[hybrid DFT (HSE06)] BaSr3Zn3F14 (P31m): calculated bandgap = 7.3 eV
[hybrid DFT (HSE06)] WIr3(1 0 0) (Pmmn), 8.7-Å-thick slab: calculated bandgap = 0.0 eV